Calculated properties

compound, system, theory, remark, density of states at the Fermi level in cation plane 7 [per eV per cation], density of states at the Fermi level in cation plane 8 [per eV per cation], density of states at the Fermi level in cation plane 9 [per eV per cation], density of states at the Fermi level in cation plane 10 [per eV per cation], density of states at the Fermi level in cation plane 11 [per eV per cation], density of states at the Fermi level in cation plane 12 [per eV per cation]
a shorted capacitor of tetragonal (P4mm) KNbO3 (001) between TiN(001) electrodes, "17 cation planes thick, ending in NbO2, rock-salt TiN strained to fit the film, abrupt single-domain model, planes counted from the interface that the polarization points away from", r2SCAN+rVV10, not checked against measurements; the electrode is strained by up to 6.0%, 0.20, 0.0031, 0.23, 0.0040, 0.33, 0.0059
a shorted capacitor of tetragonal (P4mm) PbZr0.5Ti0.5O3 (001) between Al(001) electrodes, "17 cation planes thick, ending in PbO, ordered alloy, fcc Al strained to fit the film, abrupt single-domain model, planes counted from the interface that the polarization points away from", r2SCAN+rVV10, not checked against measurements; an electrode reconstructed, 1.1e-06, 4.2e-07, 3.1e-06, 3.4e-06, 2.8e-05, 4.3e-05